DFT results

formula, symmetry, system, functional, remark, substitution energy [eV]
Al4AsGa4Sb7, #8, "tin-on-aluminum substitution (site 4 of 4), on 1 of 12 sublattice sites", optB88-vdW, doubtful: it includes the strain energy of another functional's geometry, 1.08
Y2Sc3In2N7, R3m, "S substituting for N (site 3 of 7), 1 in 21", r²SCAN+D3(BJ), doubtful, 0.48
Au4CaPd2, #139, "gallium-on-gold substitution, on 1 of 16 sublattice sites", PET-MAD-S 1.6 (machine-learned potential), -, -0.62
LaRh3, #12, "platinum-on-rhodium substitution (site 3 of 3), on 1 of 27 sublattice sites", r2SCAN, -, -0.82
GeLa2Pd4Sn3, #21, "magnesium-on-tin substitution (4-fold site), on 1 of 9 sublattice sites", r²SCAN+D3(BJ), doubtful: it includes the strain energy of another functional's geometry, 0.12
GeLa4Te3, #65, "arsenic-on-germanium substitution, on 1 of 4 sublattice sites", r²SCAN+SOC, doubtful: it includes the strain energy of another functional's geometry, -1.35
Al4Cu3La2Pd, #115, "silicon-on-aluminum substitution (site 1 of 3), on 1 of 16 sublattice sites", r²SCAN+SOC, doubtful: it includes the strain energy of another functional's geometry, -0.22
tetra-auricupride (AuCu), -, "beryllium-on-copper substitution, on 1 of 16 sublattice sites", r2SCAN, -, 0.02
Al3MgZr12, #123, "indium-on-aluminum substitution (site 2 of 2), on 1 of 6 sublattice sites", SevenNet-l3i5 (machine-learned potential), -, 0.26
zirconium triselenide, #11, "lithium-on-selenium substitution (site 2 of 3), on 1 of 24 sublattice sites", PET-OMat-S+D3(BJ) (machine-learned potential), -, -1.04
Ba3O6Se, #148, "strontium-on-barium substitution (6-fold site), on 1 of 9 sublattice sites", PBEsol+D3(BJ), doubtful: it includes the strain energy of another functional's geometry, -0.80
tin(IV) sulfide, -, "oxygen-on-sulfur substitution in a sheet, on 1 of 24 sublattice sites", LDA, doubtful: it includes the strain energy of another functional's geometry, -1.53
Ga5P3Se3, #6, "iodine-on-selenium substitution (3-fold site), on 1 of 9 sublattice sites", PBEsol, doubtful, 1.39
NiAs-type cobalt monoantimonide, #194, "gallium-on-antimony substitution, on 1 of 16 sublattice sites", PET-MAD-S 1.6 (machine-learned potential), -, 0.52
AlAuTi, #216, "tantalum-on-titanium substitution, on 1 of 8 sublattice sites", optB88-vdW, doubtful: it includes the strain energy of another functional's geometry, 1.59
AsLa2Se, #123, "sulfur-on-selenium substitution, on 1 of 8 sublattice sites", r2SCAN, -, -0.30
Sc4C2Bi, R-3m, "Pb substituting for Bi, 1 in 4", r2SCAN, -, 0.01
Bi8Se3, #12, "chlorine-on-selenium substitution (6-fold site), on 1 of 9 sublattice sites", HSE06+D3(BJ), doubtful: it includes the strain energy of another functional's geometry, 0.05
BaIr2, #212, "copper-on-iridium substitution, on 1 of 16 sublattice sites", rev-vdW-DF2, doubtful: it includes the strain energy of another functional's geometry, 1.01
CaO6RuSr2, #14, "bismuth-on-ruthenium substitution, on 1 of 4 sublattice sites", PBEsol, -, 0.76
Pt2SSe7V2, #6, "tellurium-on-selenium substitution (site 2 of 7), on 1 of 14 sublattice sites", PET-OMat-S (machine-learned potential), doubtful: it includes the strain energy of another functional's geometry, 0.36
Al2Ga3InN6, #157, "carbon-on-nitrogen substitution (next to 1 Al and 3 Ga), on 1 of 18 sublattice sites", r²SCAN+D4, doubtful: it includes the strain energy of another functional's geometry, 4.22
Co2MoSi3, R3m, "Ge substituting for Si (site 1 of 3), 1 in 12", r²SCAN+rVV10, -, 0.58
AsSbU, #129, "tin-on-arsenic substitution, on 1 of 8 sublattice sites", PBEsol, -, 1.99
ruthenium(IV) oxide, #205, "platinum-on-ruthenium substitution, on 1 of 8 sublattice sites", PBEsol, -, 1.48
cubic perovskite BaMoO3, Pm-3m, "Sc substituting for Mo, 1 in 8", r2SCAN, doubtful, -4.86
AuInLu, #157, "cadmium-on-gold substitution (next to 3 In and 6 Lu), on 1 of 9 sublattice sites", r2SCAN, -, 1.36
SrBiNO5, P1, "Sb substituting for Bi, 1 in 4", r2SCAN, -, -0.41
Ag2Al2Zn3, #12, "gallium-on-aluminum substitution, on 1 of 8 sublattice sites", PBEsol, -, 0.04
C5Ti2WZr2, #160, "tantalum-on-zirconium substitution (site 1 of 2), on 1 of 8 sublattice sites", r2SCAN, -, 0.04
As7GaIn6, #1, "germanium-on-arsenic substitution (site 3 of 4), on 1 of 14 sublattice sites", HSE06, doubtful: it includes the strain energy of another functional's geometry, 1.71
Ba2Si3Zn, #69, "magnesium-on-zinc substitution, on 1 of 4 sublattice sites", MACE-MPA-0 (machine-learned potential), -, 0.36